Within r2SCAN on r2SCAN+rVV10 geometries, a Zr atom (bonded to 3 N and 5 C) of intact adsorbed ZrCp(NMe2)3 on bare Ge(100) in the p(2×2) buckled-dimer reconstruction (θ = 0.78 nm⁻²) is found to have a ground-state Bader charge of Zr of 2.23 e. Within r2SCAN+rVV10, one zirconium atom on an unsupported 1T-phase HfSe₂ monolayer with one selenium vacancy on the upper side (adsorbed from above) is found to have a q_Bader(Zr) of 0.74 e, a Hirshfeld magnetic moment of Zr of 1.06 Bohr magnetons, a total magnetic moment of 2 Bohr magnetons, a d_min(Zr–Se) of 2.66 angstrom and a d_min(Zr–Hf) of 2.95 angstrom.